First-principles data

When the gas-phase dissociation GeBr2I → GeBr2 + I is calculated with B2GP-PLYP-D3(BJ)//ωB97X-D3(BJ) (remark: not checked against measurements), the bond dissociation energy D_0 is 0.94 eV.
When the gas-phase dissociation Hf(tBu)(OMe)3 → Hf(tBu)(OMe)2 + OCH3 is calculated with r²SCAN-D4//ωB97X-D3(BJ) (remark: not checked against measurements), the bond dissociation energy D_0 is 5.11 eV.